Computed values

rev-vdW-DF2 run on the reaction AlI3* → AlI2* + I* on Mo(321) (remark: this method missed its lab check; it probably has a faster way to split; no saddle, as the path falls straight to the products; a reactant or product has no intact minimum; further bonds break past the saddle) finished: E_max(proposed path) − E(gas-phase reactant) = -5.08 eV